Computed values

Crystal	Case	Method	Remark	Result
clean Si(001)-(2×1) with rebonded SB steps	reaction AsH2C(CH3)3(g) → AsHC(CH3)3* + H* (dissociative adsorption) at the two atoms of the upper terrace's last dimer (bare Si and bare Si), 4.73 nm² cell	HSE06-D3(BJ)//r2SCAN+rVV10	not checked against measurements; a bare dimer is flat rather than buckled in some state; other bonds change too; the steps were kept buckled, though a level form with spins is lower in some methods	adsorption energy of the reactant before it reacts (negative values mean binding) -1.91 eV
α-cristobalite SiO2 cut along the (101) plane and hydroxylated to 4.9 Q³ Si–OH groups per nm²	etch step (*O)3Si(NH2) + H2O(g) → (*O)2Si(NH2)(OH) + *OH (H2O breaking the Si-O back bond), 1.63 nm² cell	HSE06-D3(BJ)//r2SCAN+rVV10	not checked against measurements	ΔE_ads prior to reaction (< 0 when bound) -0.57 eV; product energy minus the sum of the isolated reactant energies 0.54 eV; product energy relative to the separated reactants at the best site found -0.09 eV
clean Si(001)-2x1	reaction SnH4(g) → SnH3* + H* (dissociative adsorption; SnH3 goes to the Ge atom and H to the Si atom) at the two atoms of one dimer (bare Si and bare Ge), 2.36 nm² cell	HSE06-D3(BJ)//r2SCAN+rVV10	not checked against measurements	adsorption energy of the reactant before it reacts (negative values mean binding) -0.82 eV; reaction energy with the separated reactants as the zero of energy, to the product -2.40 eV